Computed values

- cubic BN (F-43m), interstitial zinc: r²SCAN (remark: the guest may have taken a host atom's site) shortest Zn–N bond length, q = 0 1.78 Å, shortest Zn–N bond length, q = -1 1.82 Å, shortest Zn–N bond length, q = -2 1.81 Å